Simulation summary

TiRhCu₂ (No. 99), (110)-oriented surface | r²SCAN+rVV10 | surface formation energy 1.9 J/m²